First-principles data

Crystal  Symmetry  Functional  Electronic density of states near the Fermi level (within about 0.4 eV) [states/eV per atom]  ω_max(Γ) of the simulation cell [1/cm]  Mixing energy relative to TaNb4 and TaV4 in the I4/m structure [meV/atom]
TaNb2V2  Cm, #8  HSE06 hybrid DFT  1.086  227.7  44.47